DFT results

When intermetallic ScRuNiZn in F-43m, #216 is calculated with DFT-HSE06 (remark: doubtful: it includes the strain energy of another functional's geometry), the formation enthalpy is -0.4 eV per atom.

When the manganese iron cobalt arsenide MnFeCo$_2$As$_2$ in Pmc2$_1$, #26 is calculated with DFT-PBEsol, the formation enthalpy is -0.3 eV per atom.

When the tantalum tin sulfide TaSnS$_4$ in P2$_1$/m, #11 is calculated with rVV10, the formation enthalpy is -0.8 eV per atom.

When thulium trihydride in P6$_3$/mmc, #194 is calculated with OFR2 (remark: doubtful: it includes the strain energy of another functional's geometry), the formation enthalpy is -0.6 eV per atom.

We ran MACE-MPA-0 (machine-learned potential) on intermetallic Ta$_2$Mn$_7$FeCd$_2$ in Pm, #6 and found that its formation enthalpy is 0.0 eV per atom.

We ran DFT-HSE06 on intermetallic W$_5$Ag$_2$ in C2/m, #12 (remark: doubtful: it includes the strain energy of another functional's geometry) and found that its formation enthalpy is 0.4 eV per atom.

We ran vdW-DF2 on SnZnAsSb in I2$_1$2$_1$2$_1$, #24 and found that its formation enthalpy is -0.1 eV per atom.

When the palladium manganese nickel sulfide Pd$_6$MnNiS$_8$ in P2/m, #10 is calculated with BEEF-vdW (remark: doubtful: it includes the strain energy of another functional's geometry), the formation enthalpy is -0.4 eV per atom.